First-principles data

Within PBEsol, Th3RhAl5 (space group P-62m) is found to have a phonon-limited resistivity at 300 K along the best direction of 28.39 μΩ cm, a ratio of the highest to the lowest resistivity by direction of 1.62, a phonon-limited resistivity at 77 K by Ziman's formula of 6.31 μΩ cm, a rise of the phonon-limited resistivity with temperature at 300 K of 0.36 % per K, a Drude lifetime of the electrons at 300 K of 16.3 fs and a plasma energy in PBEsol of 2.81 eV.